Compound  Symmetry  System  Theory  Frequency of the lowest Γ-point optical mode (negative values denote imaginary frequencies) [cm-1]
Y$_{2}$AuPd  Fm$\bar{3}$m  -  vdW-DF3-opt2  54.43
SrTiSb  I4/mmm  +1% biaxial strain in the (110) plane, other dimensions held  PBEsol  79.31